Compound & Space group & Functional & Remark & Result \\
\hline
monoclinic YTi(PO$_{4}$)$_{2}$ & C2 & r2SCAN+U & - & elastic constant C$_{44}$ 89.3 GPa; elastic constant C$_{55}$ 66.8 GPa; elastic constant C$_{66}$ 36.8 GPa; elastic constant C$_{15}$ -12.9 GPa; elastic constant C$_{25}$ -13.5 GPa; elastic constant C$_{35}$ 3.7 GPa \\
triclinic Rb$_{4}$CuSi$_{2}$O$_{7}$ & P$\bar{1}$ & r2SCAN meta-GGA & - & elastic constant C$_{44}$ 27.8 GPa; elastic constant C$_{55}$ 19.6 GPa; elastic constant C$_{66}$ 15.8 GPa; elastic constant C$_{14}$ -3.3 GPa; elastic constant C$_{15}$ 1.1 GPa; elastic constant C$_{16}$ 1.8 GPa \\
Zr2Pd2AlBi & I-42d & r2SCAN meta-GGA & - & elastic constant C$_{11}$ 184 GPa; elastic constant C$_{12}$ 90.3 GPa; elastic constant C$_{13}$ 87.7 GPa; elastic constant C$_{33}$ 181 GPa; elastic constant C$_{44}$ 62.3 GPa; elastic constant C$_{66}$ 61.5 GPa \\
tetragonal MoPd$_{5}$Cu$_{4}$ & P4/mmm & r2SCAN meta-GGA & - & elastic constant C$_{11}$ 272 GPa; elastic constant C$_{12}$ 128 GPa; elastic constant C$_{13}$ 171 GPa; elastic constant C$_{33}$ 205 GPa; elastic constant C$_{44}$ 111 GPa; elastic constant C$_{66}$ 62.6 GPa \\
Mg2Te2O7 & Cm & r2SCAN meta-GGA & elastically unstable & elastic constant C$_{11}$ 202 GPa; elastic constant C$_{12}$ 52.9 GPa; elastic constant C$_{13}$ 54.8 GPa; elastic constant C$_{22}$ 115 GPa; elastic constant C$_{23}$ 32.7 GPa; elastic constant C$_{33}$ 135 GPa \\
ScTi2O5 & Cc & r2SCAN+U & - & elastic constant C$_{11}$ 280 GPa; elastic constant C$_{12}$ 127 GPa; elastic constant C$_{13}$ 142 GPa; elastic constant C$_{22}$ 337 GPa; elastic constant C$_{23}$ 117 GPa; elastic constant C$_{33}$ 297 GPa \\
tetragonal MnRh$_{4}$ & I4/m & r2SCAN meta-GGA & - & elastic constant C$_{16}$ -29.1 GPa \\
AgTaO(SeO3)2 & Cmcm & r2SCAN+rVV10 & - & elastic constant C$_{11}$ 63.5 GPa; elastic constant C$_{12}$ 36.5 GPa; elastic constant C$_{13}$ 22.8 GPa; elastic constant C$_{22}$ 64.5 GPa; elastic constant C$_{23}$ 23.6 GPa; elastic constant C$_{33}$ 232 GPa \\
C20H28Cd3N2O20 & P-1 & r2SCAN+rVV10 & - & elastic constant C$_{45}$ -7.2 GPa; elastic constant C$_{46}$ 1.1 GPa; elastic constant C$_{56}$ 3.8 GPa \\
tetragonal PdCrSbO$_{6}$ & P4$_{2}$nm & r2SCAN+U & - & elastic constant C$_{11}$ 256 GPa; elastic constant C$_{12}$ 221 GPa; elastic constant C$_{13}$ 152 GPa; elastic constant C$_{33}$ 480 GPa; elastic constant C$_{44}$ 118 GPa; elastic constant C$_{66}$ 220 GPa \\
monoclinic Cr$_{3}$Al$_{8}$ & C2/m & r2SCAN meta-GGA & - & elastic constant C$_{46}$ -9.1 GPa \\
hexagonal Hf$_{4}$C$_{2}$AsS & P$\bar{6}$m2 & r2SCAN meta-GGA & - & elastic constant C$_{11}$ 319 GPa; elastic constant C$_{12}$ 92.6 GPa; elastic constant C$_{13}$ 119 GPa; elastic constant C$_{33}$ 340 GPa; elastic constant C$_{44}$ 152 GPa \\
orthorhombic VCoRuIr & Pmmm & r2SCAN meta-GGA & - & elastic constant C$_{11}$ 380 GPa; elastic constant C$_{12}$ 213 GPa; elastic constant C$_{13}$ 234 GPa; elastic constant C$_{22}$ 373 GPa; elastic constant C$_{23}$ 203 GPa; elastic constant C$_{33}$ 399 GPa \\
orthorhombic ZrIr$_{6}$Al$_{5}$ & Cmmm & r2SCAN meta-GGA & - & elastic constant C$_{11}$ 376 GPa; elastic constant C$_{12}$ 160 GPa; elastic constant C$_{13}$ 194 GPa; elastic constant C$_{22}$ 380 GPa; elastic constant C$_{23}$ 190 GPa; elastic constant C$_{33}$ 307 GPa \\
orthorhombic ScAsS$_{3}$ & Pnma & r2SCAN+rVV10 & - & elastic constant C$_{44}$ 17.9 GPa; elastic constant C$_{55}$ 16.0 GPa; elastic constant C$_{66}$ 38.5 GPa \\
rhombohedral LaCo$_{3}$Si$_{7}$ & R$\bar{3}$c & r2SCAN meta-GGA & - & elastic constant C$_{11}$ 292 GPa; elastic constant C$_{12}$ 84.0 GPa; elastic constant C$_{13}$ 61.6 GPa; elastic constant C$_{33}$ 367 GPa; elastic constant C$_{44}$ 113 GPa; elastic constant C$_{14}$ -4.9 GPa \\